Task: estimate the DFT-r2SCAN result for YPd<sub>5</sub>Ga<sub>2</sub> (No. 71).
Answer: colour parameter L* 82, CIELAB a* 0.00, yellowness (b*) 0.00 and CIE 1976 a,b chroma 0.00